Calculations on a cadmium interstitial defect (Cd_i) in elemental silicon (charge +1, spin 1/2, about Td symmetry, nucleus: Si with 4 Si at 2.35 to 2.36 Å, 4.72 Å from the atom with the most spin, mean of 4 alike) with DD-PBE0 on HSE06 geometries (remark: this charge is never the stable one; probably depends on the cell's size; the isotropic part lacks core polarization) yield an isotropic ²⁹Si hyperfine coupling a of -18.5 MHz and an axial ²⁹Si hyperfine coupling b (A∥ = a + 2b) of -0.26 MHz. With r2SCAN on r2SCAN+rVV10 geometries, we obtain for a free-standing (001) film of 12 cation layers cut from polar orthorhombic (Pca21) HfO2 (polar axis c, with 1 × (OH⁻ added on the positive face and H⁺ added on the negative face) per 26 Å² cell) (remark: not checked against measurements; rough, as the bare film leaves this phase) an energy change from the bare film (per pair of charges put on the faces, taking up H2O, negative if favorable) of -1.174 eV. With HSE06 + transition-state theory with a kT/h prefactor, we obtain for a regular Al-O bond near the interface of Al2O3 on cation-terminated In0.5Ga0.5As(001) (1.3 Å into the amorphous Al2O3 from interface 1, the upper cation-terminated (001) face of In0.5Ga0.5As against Al2O3, total charge 0, reaction: among the atoms of Al-O + H2, a step that breaks Ga-O, O-Al, O-Al and H-H and forms Ga-H, In-O and O-H) (remark: one path at one site in one model; a more direct path may be much lower; the start differs between HSE06 and r2SCAN; not checked against measurements) a log10 of the zero-point-corrected forward rate per second (at 125 °C) of -15.2 and a log10 of the zero-point-corrected forward rate per second (at 400 °C) of -3.5. With ωB97M-V/C-PCM//B3LYP-D4, we obtain for the aqueous cleavage of the Si-O bond of Si(OPO(OH)2)(OSiH3)2-OSiH3 (a cluster model of SiO2) by water (microsolvated by 3 additional waters, in pure water, associative channel) (remark: this method missed its lab check) a Gibbs energy of the fourth transition state relative to the separated reactants (Si-O breaks, 25 °C) of 45.0 kJ/mol and a Gibbs energy of the product complex relative to the separated reactants (25 °C) of 3.4 kJ/mol.